We ran r2SCAN on hafnium pyrovanadate (Pa3̄) and found that its atomisation energy per atom including spin-orbit effects is 6.43 eV/atom. When ZrW2O8 (P213) is calculated with r2SCAN, the atomisation energy per atom including spin-orbit effects is 6.60 eV/atom. When ZnPtF6 (R-3) is calculated with r2SCAN, the atomisation energy per atom including spin-orbit effects is 3.46 eV/atom. Experimentally, HfO2 (P21/c) has a cohesive energy of 7.81 eV per atom (monoclinic, atomization enthalpy at 298 K, thermochemical cycle). We ran r2SCAN on monoclinic hafnium oxide (P2₁/c) and found that its atomisation energy per atom including spin-orbit effects is 7.70 eV/atom.